We ran r2SCAN+rVV10 on Hf12HgTl2Pb4B6Bi3 [Pmm2] and found that its formation energy is -0.50 eV/atom.
We ran the study of a defect (r2SCAN+rVV10, against HSE06's band edges, with one trapped carrier's self-interaction removed) on Te_I in LiZnI3 [P1] and found that its defect's formation energy in mid-gap, under the growth that favours it is 0.04 eV.
When SrLa5ZnW2O13Cl5 [P-1] is calculated with r2SCAN+rVV10, the shear modulus is 49 GPa and the Young's modulus is 125 GPa.
When RaAg2GeSe4 [I-42m] is calculated with r2SCAN meta-GGA, the volume is 27.8 Å³/atom.
We ran HSE06 hybrid DFT on Bi8Ge3O18 [P1] and found that its calculated least direct gap is 3.29 eV.
When the (001) surface of LuCo2B2 [I4/mmm] (another cut, no spin) is calculated with r2SCAN meta-GGA, the surface energy is 2.32 J/m2.
When the (110) surface of Sc3BO6 [Pnma] is calculated with r2SCAN meta-GGA, the surface energy is 1.44 J/m2.
When VCu [P4/nmm] is calculated with r2SCAN meta-GGA, the volume is 12.6 Å³/atom.
When Al3MoO6 [R32] is calculated with r2SCAN+U, the formation energy is -3.01 eV/atom.
We ran r2SCAN meta-GGA on V_Hg[0] in Zr5AgHg2 [I4/mcm] and found that its change of the net moment by a vacancy is -3.96 μB.
We ran r2SCAN+rVV10 on Na4HgTe2 [P4/mmm] and found that its shear modulus is 15 GPa and its Young's modulus is 37 GPa.
When the (021) surface of VRu3Ir2 [Cmcm] is calculated with r2SCAN meta-GGA, the work function is 4.99 eV.
When F_S in Hf3SiS8 [C2/m] is calculated with a hydrogen-like model (on r2SCAN+rVV10's band mass) (remark: a hydrogen-like estimate), the F's donor level below the conduction-band bottom, by HSE06 is 0.05 eV and the defect's deepest level by HSE06, from the nearer band edge is 0.05 eV.
We ran r2SCAN+U on ordered Sr0.25Ca0.75Mn2O4 [Pm] and found that its formation energy is -2.45 eV/atom.
We ran RPBE on the (11-20) surface of Co2NiSb3 [P63/mcm] and found that its adsorption energy of H by RPBE is -0.45 eV.
We ran r2SCAN meta-GGA on Li5Y5Al4Si2P4N20 [I-4] and found that its density is 4.03 g/cm³, its energy above competing phases is 52 meV/atom and its cohesive energy is 5.38 eV/atom.
We ran r2SCAN meta-GGA on Si3O3N2 [Cc] and found that its formation energy is -2.26 eV/atom.
When Mn4VN5 [P4/nmm] is calculated with r2SCAN meta-GGA, the magnetic moment is 0.00 μB/atom.
When PdPt3Pb4 [P21/m] is calculated with r2SCAN meta-GGA, the magnetic moment is 0.00 μB/atom.
When V_Li in lithium aluminum oxide (LiAlO2) [I-42d] is calculated with the study of a defect (r2SCAN, against HSE06's band edges, with one trapped carrier's self-interaction removed), the defect's formation energy in mid-gap, under the growth that favours it is 1.28 eV.
When Lu3Mg2Ga2TaO12 [I41/a] is calculated with r2SCAN meta-GGA, the volume is 11.8 Å³/atom.
When ZnAlBO4 [Pnma] is calculated with r2SCANh, the calculated band gap is 6.07 eV.
When the (101) surface of MnFeCo [P21/m] is calculated with r2SCAN meta-GGA, the work function is 3.93 eV.
When Sc2PtIn [Fm-3m] is calculated with r2SCAN meta-GGA, the shear modulus is 31 GPa and the Young's modulus is 85 GPa.